Calculated properties

Compound, Case, Functional, Remark, Result
"V-substituted 2H-MoS₂ (P63/mmc, 12.5% of the Mo sublattice, 2.3×10²¹ dopants/cm³)", "layered bulk, periodic dopants (q = 0), undoped r2SCAN+rVV10 cell, w/o SOC", LAK on r2SCAN+rVV10 geometries, not checked against measurements, shift on doping of the lowest level into which the valence band edge splits -0.759 eV; spectral weight of the lowest level into which the valence band edge splits 9 %; shift on doping of the second-lowest level into which the valence band edge splits 0.267 eV; spectral weight of the second-lowest level into which the valence band edge splits 90 %
bulk SiGe (F-43m) in which 3.7% of the germanium sites are occupied by indium (impurity density 8.7×10²⁰ cm⁻³), "ordered-alloy model without spin-orbit coupling, periodic arrangement of neutral dopant atoms, undoped bulk r2SCAN cell dimensions", TASK on r2SCAN geometries, not checked against measurements, shift on doping of the lowest level into which the valence band edge splits -0.679 eV; spectral weight of the lowest level into which the valence band edge splits 15 %; shift on doping of the second-lowest level into which the valence band edge splits 0.246 eV; spectral weight of the second-lowest level into which the valence band edge splits 84 %
4H polytype of SiC (P6₃mc) with aluminum substituted for 2.78% of its silicon atoms (1.3×10²¹ dopants per cm³), "ordered array of neutral impurities on hexagonal (h) sites, 4 nearest-neighbor C, pure host's r2SCAN lattice, local symmetry 3m, spin-orbit coupling neglected", HSE06 on r2SCAN geometries, "not checked against measurements; another form is close in energy, and other methods may prefer it", shift on doping of the lowest level into which the valence band edge splits -0.411 eV; spectral weight of the lowest level into which the valence band edge splits 10 %; shift on doping of the second-lowest level into which the valence band edge splits 0.184 eV; spectral weight of the second-lowest level into which the valence band edge splits 89 %
4H polytype of SiC (P6₃mc) with tellurium substituted for 2.08% of its carbon atoms (1.0×10²¹ dopants per cm³), "periodic array of neutral dopants, site beside 4 Si (hexagonal), at the undoped r2SCAN lattice, site symmetry m, no spin-orbit coupling", r2SCAN, "not checked against measurements; another form is close in energy, and other methods may prefer it", shift on doping of the lowest level into which the valence band edge splits -0.398 eV; spectral weight of the lowest level into which the valence band edge splits 12 %; shift on doping of the second-lowest level into which the valence band edge splits 0.049 eV; spectral weight of the second-lowest level into which the valence band edge splits 45 %; shift on doping of the third-lowest level into which the valence band edge splits 0.185 eV; spectral weight of the third-lowest level into which the valence band edge splits 33 %
silicon (space group Fd-3m) substitutionally doped with indium to 7.7×10²⁰ atoms/cm³ (1.56 atomic percent), "periodic neutral impurities, r2SCAN lattice of the undoped host, spin-orbit coupling neglected", TASK on r2SCAN geometries, not checked against measurements, shift on doping of the lowest level into which the valence band edge splits -0.748 eV; spectral weight of the lowest level into which the valence band edge splits 13 %; shift on doping of the second-lowest level into which the valence band edge splits 0.210 eV; spectral weight of the second-lowest level into which the valence band edge splits 85 %
"cubic SiC (3C, F-43m) with 6.25% of the silicon atoms replaced by indium (3.0×10²¹ cm⁻³)", "periodic neutral impurities, r2SCAN lattice of the undoped host, spin-orbit coupling neglected", HSE06 on r2SCAN geometries, not checked against measurements; its carriers are neither clearly free nor bound; the valence band edge is ill-defined, shift on doping of the lowest level into which the valence band edge splits -0.635 eV; spectral weight of the lowest level into which the valence band edge splits 26 %; shift on doping of the second-lowest level into which the valence band edge splits 0.366 eV; spectral weight of the second-lowest level into which the valence band edge splits 67 %
"Te-substituted GaN (P63mc, N-site dopant fraction 1.39%, dopant density 6.1×10²⁰ cm⁻³)", "periodic neutral impurities, r2SCAN lattice of the undoped host, spin-orbit coupling neglected", r2SCAN, not checked against measurements, shift on doping of the lowest level into which the valence band edge splits -0.161 eV; spectral weight of the lowest level into which the valence band edge splits 12 %; shift on doping of the second-lowest level into which the valence band edge splits 0.059 eV; spectral weight of the second-lowest level into which the valence band edge splits 82 %
heavily silicon-doped SnO₂ (P42/mnm) with 3.12% tin-site substitution (8.6×10²⁰ cm⁻³), "periodic neutral impurities, r2SCAN lattice of the undoped host, spin-orbit coupling neglected", r2SCAN, not checked against measurements, shift on doping of the lowest level into which the valence band edge splits -0.192 eV; spectral weight of the lowest level into which the valence band edge splits 16 %; shift on doping of the second-lowest level into which the valence band edge splits 0.121 eV; spectral weight of the second-lowest level into which the valence band edge splits 82 %
bulk SiGe (F-43m) in which 1.56% of the germanium sites are occupied by indium (impurity density 3.7×10²⁰ cm⁻³), "ordered-alloy model without spin-orbit coupling, periodic arrangement of neutral dopant atoms, undoped bulk r2SCAN cell dimensions", r2SCAN, not checked against measurements, shift on doping of the lowest level into which the valence band edge splits -0.490 eV; spectral weight of the lowest level into which the valence band edge splits 10 %; shift on doping of the second-lowest level into which the valence band edge splits 0.106 eV; spectral weight of the second-lowest level into which the valence band edge splits 89 %
InP (F-43m) at 6.25% C occupancy of the In site (1.2×10²¹ C atoms per cm³), "periodic array of neutral dopants, at the undoped r2SCAN+rVV10 lattice, site symmetry 3m, no spin-orbit coupling", TASK on r2SCAN geometries, "not checked against measurements; another form is close in energy, and other methods may prefer it; the valence band edge is ill-defined", shift on doping of the lowest level into which the valence band edge splits (minority spin) -0.044 eV; spectral weight of the lowest level into which the valence band edge splits (minority spin) 56 %; shift on doping of the second-lowest level into which the valence band edge splits (minority spin) 0.212 eV; spectral weight of the second-lowest level into which the valence band edge splits (minority spin) 17 %
"Si-substituted GaN (P63mc, N-site dopant fraction 1.39%, dopant density 6.1×10²⁰ cm⁻³)", "periodic neutral impurities, r2SCAN lattice of the undoped host, spin-orbit coupling neglected", LAK on r2SCAN geometries, not checked against measurements; the valence band edge is ill-defined, shift on doping of the lowest level into which the valence band edge splits (majority spin) -0.068 eV; spectral weight of the lowest level into which the valence band edge splits (majority spin) 73 %; shift on doping of the second-lowest level into which the valence band edge splits (majority spin) 0.647 eV; spectral weight of the second-lowest level into which the valence band edge splits (majority spin) 17 %
P63mc ZnO containing 2.6×10²¹ cm⁻³ of I_O substitutional defects (6.25% of O sites), "periodic neutral impurities, r2SCAN lattice of the undoped host, spin-orbit coupling neglected", r2SCAN, not checked against measurements, shift on doping of the lowest level into which the valence band edge splits -0.158 eV; spectral weight of the lowest level into which the valence band edge splits 13 %; shift on doping of the second-lowest level into which the valence band edge splits 0.111 eV; spectral weight of the second-lowest level into which the valence band edge splits 64 %
In2O3 (Ia-3) with Sb on 3.12% of the In sites (9.5×10²⁰ cm⁻³), "periodic array of neutral dopants, site beside 6 O, at the undoped r2SCAN lattice, site symmetry -3, no spin-orbit coupling", HSE06 on r2SCAN geometries, "not checked against measurements; another form is close in energy, and other methods may prefer it; its carriers just fill a band of the ordered array, and might be free in a random alloy", shift on doping of the lowest level into which the valence band edge splits -0.365 eV; spectral weight of the lowest level into which the valence band edge splits 10 %; shift on doping of the second-lowest level into which the valence band edge splits -0.036 eV; spectral weight of the second-lowest level into which the valence band edge splits 85 %
"cubic SiC (3C, F-43m) with 6.25% of the carbon atoms replaced by germanium (3.0×10²¹ cm⁻³)", "periodic neutral impurities, r2SCAN lattice of the undoped host, spin-orbit coupling neglected", r2SCAN, not checked against measurements, shift on doping of the lowest level into which the valence band edge splits -0.674 eV; spectral weight of the lowest level into which the valence band edge splits 40 %; shift on doping of the second-lowest level into which the valence band edge splits 0.661 eV; spectral weight of the second-lowest level into which the valence band edge splits 56 %
P63mc ZnO containing 2.6×10²¹ cm⁻³ of Zr_Zn substitutional defects (6.25% of Zn sites), "periodic neutral impurities, r2SCAN lattice of the undoped host, spin-orbit coupling neglected", r2SCAN, not checked against measurements, shift on doping of the lowest level into which the valence band edge splits -0.616 eV; spectral weight of the lowest level into which the valence band edge splits 9 %; shift on doping of the second-lowest level into which the valence band edge splits 0.043 eV; spectral weight of the second-lowest level into which the valence band edge splits 67 %
4H polytype of SiC (P6₃mc) with gallium substituted for 6.25% of its silicon atoms (3.0×10²¹ dopants per cm³), "ordered array of neutral impurities on hexagonal (h) sites, 4 nearest-neighbor C, pure host's r2SCAN lattice, local symmetry 3m, spin-orbit coupling neglected", TASK on r2SCAN geometries, "not checked against measurements; another form is close in energy, and other methods may prefer it; its carriers are neither clearly free nor bound; the valence band edge is ill-defined", shift on doping of the lowest level into which the valence band edge splits -0.356 eV; spectral weight of the lowest level into which the valence band edge splits 32 %; shift on doping of the second-lowest level into which the valence band edge splits 0.354 eV; spectral weight of the second-lowest level into which the valence band edge splits 64 %
"In₂O₃:Ta (Ia-3, [Ta] = 9.5×10²⁰ cm⁻³, 3.12% of In sites)", "periodically repeated neutral dopants, site with 6 O neighbors and point symmetry 2, r2SCAN lattice constants of the pristine host, no SOC", HSE06 on r2SCAN geometries, "not checked against measurements; another form is close in energy, and other methods may prefer it", shift on doping of the lowest level into which the valence band edge splits -0.301 eV; spectral weight of the lowest level into which the valence band edge splits 8 %; shift on doping of the second-lowest level into which the valence band edge splits -0.061 eV; spectral weight of the second-lowest level into which the valence band edge splits 82 %
bulk InAs (F-43m) in which 1.56% of the arsenic sites are occupied by germanium (impurity density 2.8×10²⁰ cm⁻³), "non-SOC calculation, ordered array of charge-neutral dopants, undoped r2SCAN+rVV10 cell parameters", TASK on r2SCAN geometries, not checked against measurements, shift on doping of the lowest level into which the valence band edge splits -0.343 eV; spectral weight of the lowest level into which the valence band edge splits 10 %; shift on doping of the second-lowest level into which the valence band edge splits 0.082 eV; spectral weight of the second-lowest level into which the valence band edge splits 90 %
4H polytype of SiC (P6₃mc) with arsenic substituted for 2.78% of its carbon atoms (1.3×10²¹ dopants per cm³), "ordered array of neutral impurities on hexagonal (h) sites, 4 nearest-neighbor Si, pure host's r2SCAN lattice, local symmetry 3m, spin-orbit coupling neglected", r2SCAN, "not checked against measurements; another form is close in energy, and other methods may prefer it", shift on doping of the lowest level into which the valence band edge splits -0.432 eV; spectral weight of the lowest level into which the valence band edge splits 12 %; shift on doping of the second-lowest level into which the valence band edge splits 0.090 eV; spectral weight of the second-lowest level into which the valence band edge splits 85 %
Si₃Ge in the P-4m2 structure with 2.08% substitution of Si by N (7.5×10²⁰ cm⁻³), "ordered alloy, periodic array of neutral dopants, site beside 4 Si, at the undoped r2SCAN lattice, site symmetry m, no spin-orbit coupling", TASK on r2SCAN geometries, not checked against measurements, shift on doping of the lowest level into which the valence band edge splits (majority spin) -0.158 eV; spectral weight of the lowest level into which the valence band edge splits (majority spin) 12 %; shift on doping of the second-lowest level into which the valence band edge splits (majority spin) -0.104 eV; spectral weight of the second-lowest level into which the valence band edge splits (majority spin) 45 %; shift on doping of the third-lowest level into which the valence band edge splits (majority spin) 0.129 eV; spectral weight of the third-lowest level into which the valence band edge splits (majority spin) 31 %